ωB97M-V//ωB97X-D3(BJ) gives the gas-phase dissociative ionization e⁻ + EtCOMe → CH3CHC(O)CH3 + H⁺ + 2 e⁻ (parent molecule: 2-butanone) a thermodynamic energy threshold E_thr at 0 K of 17.27 eV.

CCSD(T)//ωB97X-D3(BJ) gives the gas-phase ion-pair formation e⁻ + LaH(OMe)2 → LaH(OMe)⁺ + OCH3⁻ + e⁻ (remark: not checked against measurements) a thermodynamic energy threshold E_thr at 0 K of 8.43 eV.

PBE0-D3(BJ)//ωB97X-D3(BJ) predicts that the gas-phase dissociative ionization e⁻ + TaF2Cl3 → TaFCl3⁺ + F + 2 e⁻ (remark: not checked against measurements) has a thermodynamic energy threshold E_thr at 0 K of 12.67 eV.

ωB97M-V//ωB97X-D3(BJ) predicts that the gas-phase ion-pair formation e⁻ + SiH3(NHtBu) → SiH2(NHtBu)⁺ + H⁻ + e⁻ (remark: not checked against measurements) has a thermodynamic energy threshold E_thr at 0 K of 9.19 eV.

PBE0-D3(BJ)//ωB97X-D3(BJ) gives the ZrCl2I⁻ + Cl dissociation channel of electron attachment to an isolated ZrCl3I molecule (remark: not checked against measurements; a ground state's spin is unsure) a thermodynamic energy threshold E_thr at 0 K of 3.28 eV.

r2SCAN-D4//ωB97X-D3(BJ) predicts that the gas-phase dissociative ionization e⁻ + Mo(CO)5(PF3) → Mo(CO)5⁺ + PF3 + 2 e⁻ (remark: not checked against measurements) has a thermodynamic energy threshold E_thr at 0 K of 10.08 eV.

ωB97M-V//ωB97X-D3(BJ) gives dissociative electron ionisation of an isolated SiFCl2I molecule into SiFCl2⁺, atomic iodine and 2 outgoing electrons (remark: not checked against measurements) a thermodynamic energy threshold E_thr at 0 K of 11.23 eV.

B2GP-PLYP-D3(BJ)//ωB97X-D3(BJ) predicts that the gas-phase dissociative ionization e⁻ + Ga(CH2tBu)Cl2 → GaCl2 + CH2tBu⁺ (rearranged) + 2 e⁻ (remark: not checked against measurements) has a thermodynamic energy threshold E_thr at 0 K of 9.62 eV.